We ran HSE06 ΔSCF on r2SCAN+rVV10 geometries on a C atom (bonded to H and 2 C, and to Si of the surface; one of 4 alike) of intact adsorbed benzene on bare Si(100), with buckled dimers (p(2×2)) (coverage 0.85 per nm²) (remark: not checked against measurements) and found that its core-level C 1s binding-energy shift (relative to C bonded to H and 2 C in gaseous C6H6) is -1.05 eV.